Computed values

Crystal  Space group  Functional  Theoretical electronic band gap [eV]  experiment
rhombohedral Sr2Au9Bi  R-3m  HSE  0.00  -
cubic RhIrSi  F-43m  HSE  0.00  -
monoclinic Co(NH3)6(SeCN)Cl2  C2/m  HSE  4.20  -
AgIBr4  C2/c  HSE  2.42  -
triclinic V2O5  P-1  HSE  3.44  V2O5 (Pmmn): band gap 2.3 eV
monoclinic FeNbO4  P2/c  r²SCAN+U  2.59  optical gap 2.04 eV (monoclinic, powder, diffuse reflectance)
rhombohedral NbW2Se4S2  R3m  HSE  0.00  -
monoclinic Na2CdMoF8  C2/m  HSE  2.38  -
triclinic Tl4Mo5O17  P-1  HSE  3.26  -
tetragonal Mn3FeN4  I-42m  HSE  0.00  -
orthorhombic Mg3VN3  Cmcm  HSE  1.39  -
YAuZn11  C2/m  r²SCAN  0.00  -